Computed values

Task: estimate the TASK result for a V_O–F complex near the m-HfO₂(001)/a-SiO₂ interface (in the amorphous SiO₂, 6.2 Å away from interface 1) (remark: one site in one model; a metastable level in HSE06; the same calculation in HSE06 missed its lab check).
Answer: trap energy above the monoclinic HfO₂ valence band, +1/0 transition 4.18 eV and trap energy above the monoclinic HfO₂ valence band, 0/-1 transition 4.32 eV